Computed values

Experimentally, Li3AlP2 (Cmce) has a band gap of 2.75 eV (orthorhombic, approximate value). With HSE06, we obtain for orthorhombic lithium aluminum phosphide (Li$_{3}$AlP$_{2}$) (space group No. 64) a calculated band gap of 2.18 eV.

Calculations on tetragonal Th-Au compound Th$_{3}$Au (space group No. 123) with r2SCAN yield a calculated band gap of 0.00 eV.

With r2SCAN+rVV10, we obtain for triclinic chromium uranium oxide (Cr$_{2}$UO$_{9}$) (space group No. 2) a calculated band gap of 2.09 eV.

Calculations on monoclinic calcium lead mercury chloride (CaPbHg$_{6}$Cl$_{18}$) (space group No. 5) with HSE06+D3 yield a calculated band gap of 2.49 eV.